First-principles data

1. Hf6RhAs2 (P-62m): r2SCAN minimum hafnium–rhodium bond distance d$_{min}$ 2.61 Å, minimum hafnium–arsenic bond distance d$_{min}$ 2.84 Å
2. Zn$_{2}$Cu$_{4}$Ca$_{3}$ (No. 12): r2SCAN minimum copper–zinc bond distance d$_{min}$ 2.46 Å, minimum calcium–copper bond distance d$_{min}$ 2.86 Å
3. UHgTl$_{2}$I$_{6}$ (No. 1): r2SCAN+U minimum uranium–iodine bond distance d$_{min}$ 3.00 Å, minimum thallium–mercury bond distance d$_{min}$ 3.30 Å
4. Ir$_{4}$La$_{3}$P$_{4}$ (No. 71): r2SCAN minimum iridium–phosphorus bond distance d$_{min}$ 2.36 Å, minimum lanthanum–phosphorus bond distance d$_{min}$ 3.09 Å, minimum lanthanum–iridium bond distance d$_{min}$ 3.13 Å
5. Sc2HfP (Cmcm): r2SCAN minimum hafnium–phosphorus bond distance d$_{min}$ 2.69 Å, minimum scandium–phosphorus bond distance d$_{min}$ 2.69 Å
6. Rb$_{2}$BrF$_{6}$ (No. 12): r2SCAN minimum bromine–fluorine bond distance d$_{min}$ 1.89 Å, minimum rubidium–fluorine bond distance d$_{min}$ 2.81 Å
7. Y$_{2}$CeCs$_{3}$Se$_{6}$ (No. 12): r2SCAN+rVV10 minimum yttrium–selenium bond distance d$_{min}$ 2.90 Å, minimum cerium–selenium bond distance d$_{min}$ 2.98 Å, minimum cesium–selenium bond distance d$_{min}$ 3.54 Å
8. ZrPuBa$_{2}$O$_{6}$ (No. 225): r2SCAN+U minimum zirconium–oxygen bond distance d$_{min}$ 2.10 Å, minimum plutonium–oxygen bond distance d$_{min}$ 2.21 Å, minimum barium–oxygen bond distance d$_{min}$ 3.05 Å
9. In$_{7}$Sr$_{2}$Si (No. 115): r2SCAN In–In nearest-neighbor distance 2.79 Å, minimum indium–silicon bond distance d$_{min}$ 2.85 Å, minimum strontium–indium bond distance d$_{min}$ 3.69 Å
10. Tl2NpW3O12 (R-3m): r2SCAN minimum tungsten–oxygen bond distance d$_{min}$ 1.90 Å, minimum neptunium–oxygen bond distance d$_{min}$ 2.23 Å, minimum thallium–oxygen bond distance d$_{min}$ 2.77 Å
11. CuPdSr$_{3}$ (No. 11): r2SCAN minimum palladium–copper bond distance d$_{min}$ 2.58 Å, minimum strontium–palladium bond distance d$_{min}$ 3.07 Å, minimum strontium–copper bond distance d$_{min}$ 3.13 Å
12. GdScZn4 (P6/mmm): r2SCAN Zn–Zn nearest-neighbor distance 2.51 Å, minimum scandium–zinc bond distance d$_{min}$ 2.91 Å, minimum gadolinium–zinc bond distance d$_{min}$ 3.20 Å